First-principles data

At the r2SCAN+rVV10 level, the etch step (*N)2SiF2 + HF(g) → (*N)SiF3 + *NH (HF breaking the Si-N back bond; once the site has reacted with 1 HF) on F/NH-terminated a-Si3N4 (4.3 F/nm², 4.3 NH/nm²) (Si site, starting coordination 2 F (1.58, 1.58 Å) + 2 N (1.72, 1.74 Å), rupture of the 1.72 Å bond, lateral cell area 1.16 nm²) (remark: its edge-sharing tetrahedra may be unusually reactive; one patch of a glass that a learned potential made; one site of one small amorphous model; the surface is metastable, as it has a lower form) shows a theoretical gap of the thin slab with its surface states (with the products adsorbed) of 4.20 eV. According to r2SCAN+rVV10, the etch step (*O)3SiH + HF(g) + H2O(g) → (*O)3SiF + H2(g) + H2O(g) (HF replacing H, with H2O as the proton's relay) on α-cristobalite SiO2(101) with 4.9 Si-H per nm² (simulation cell of 1.63 nm²) has a theoretical gap of the thin slab with its surface states (before the step) of 7.39 eV and a theoretical gap of the thin slab with its surface states (at the transition state) of 6.47 eV. According to HSE06-D3(BJ)//r2SCAN+rVV10, the etch step (*Si)(*SiF)SiF2 + HF(g) → (*Si)SiF3 + *SiHF (HF breaking the Si-Si chain bond; once the site has reacted with 1 F2) on Si(110), with one F on each top Si atom (1.25 nm² cell) (remark: its k-points omit Γ, so the gap may be too wide) has a theoretical gap of the thin slab with its surface states (before the step) of 2.45 eV, a highest occupied level of the slab (before the step, relative to vacuum) of -7.45 eV, a lowest unoccupied level of the slab (before the step, relative to vacuum) of -4.99 eV, a theoretical gap of the thin slab with its surface states (at the transition state) of 2.45 eV and a theoretical gap of the thin slab with its surface states (with the products adsorbed) of 2.43 eV.